Simulation summary

Compound & Symmetry & Case & Method & Remark & Result \\
\hline
(10-10)-oriented MoC surface & P6$_3$/mmc & 10.1-Å-thick slab & rVV10 & - & electronic density of states near the Fermi level (within about 0.2 eV) 0.410 states/eV per atom \\
(11-20)-oriented InAuNiSn surface & P3m1 & 8.4-Å-thick slab & DFT (PBE) & - & electronic density of states near the Fermi level (within about 0.2 eV) 0.595 states/eV per atom \\
(110)-oriented NiCuZn$_2$ surface & Pmmm & 8.4-Å-thick slab & vdW-DF-C09 & doubtful & electronic density of states near the Fermi level (within about 0.2 eV) 0.407 states/eV per atom \\
(001)-oriented FeB-type YNi surface & Pnma & 5.4-Å-thick slab & DFT (PBE) & - & electronic density of states near the Fermi level (within about 0.2 eV) 0.584 states/eV per atom \\
(110)-oriented ordered Zr$_{0.5}$Ti$_{0.5}$N surface & P4/mmm & 8.9-Å-thick slab & DFT (PBE) & - & electronic density of states near the Fermi level (within about 0.2 eV) 0.501 states/eV per atom \\
Hg$_2$PI & R3m & two-dimensional structure, number of layers: 2 & PBE+D3(BJ) & doubtful & electronic density of states near the Fermi level (within about 0.2 eV) 0.052 states/eV per atom \\
PtPI & P3m1 & two-dimensional structure, number of layers: 4 & DFT (LDA) & - & electronic density of states near the Fermi level (within about 0.2 eV) 0.375 states/eV per atom \\
CrNbO$_4$ & I-4m2 & - & DFT (LDA) & - & electronic density of states near the Fermi level (within about 0.2 eV) 0.144 states/eV per atom; DOS spin polarization near E$_F$ 69.05 %; maximum local spin moment 2.679 μ_B \\
(111)-oriented fcc Ag surface & - & 16.8-Å-thick slab & DFT (PBE) & - & electronic density of states near the Fermi level (within about 0.2 eV) 0.287 states/eV per atom \\
MnP-type PdSi & Pnma & (001) surface, 15.2 Å film & r2SCAN+rVV10+SOC & - & electronic density of states near the Fermi level (within about 0.2 eV) 0.352 states/eV per atom \\
CrB$_4$ & Immm & - & DFT (PBE) & - & electronic density of states near the Fermi level (within about 0.2 eV) 0.100 states/eV per atom \\
(110)-oriented Ni$_2$HgSi surface & P4/mmm & 16.1-Å-thick slab & DFT (PBE) & - & electronic density of states near the Fermi level (within about 0.2 eV) 0.468 states/eV per atom \\